Computed values

| Formula | Space group | Functional | Superconducting transition temperature from anisotropic Eliashberg theory in r2SCAN, including any correction for spin-orbit coupling [K] |
|---|---|---|---|
| Sc3Zr4Tc16Zn | P3m1 | anisotropic Eliashberg theory in r2SCAN | 12.5 |